First-principles data

Cu [Fm$\bar{3}$m], substitutional W-P pair (both on Cu sites), supercell size: 108 sites
functional: PBEsol on rescaled r2SCAN geometries
remark: not checked against measurements; only an order of magnitude, with no vibrational entropy
base-10 logarithm of the mass-action constant for pair formation at 100 °C (dilute solution, concentrations per host atom): 6.1
base-10 logarithm of the mass-action constant for pair formation at 400 °C (dilute solution, concentrations per host atom): 3.8